- GeTiO3 [Pm-3m]: GW (G0W0 from PBEsol) calculated band gap 3.24 eV
- CaIrO3 [I4/mcm]: PBEsol average DOS within approximately ±0.2 eV of the Fermi level 0.492 states/eV per atom
- Mo3CrS4Se4 [P3m1]: LDA (remark: doubtful: it includes the strain energy of another functional's geometry) enthalpy of formation -0.79 eV per atom
- GaAl2As2P [P3m1]: r2SCAN+D4 enthalpy of formation -0.59 eV per atom
- ordered In0.5Ga0.5S [R3m]: PBE+D3 bulk modulus B 32 GPa
- YAlN2 [P3m1]: PBEsol ε_s 12.4
- LaLiTi2O6 [P4/mmm]: MACE-MPA-0 (machine-learned potential) bulk modulus B 190 GPa
- FePtPdNi [Pmmm], +1% uniaxial strain along [010]: PBE magnetization M 1.19 μB per atom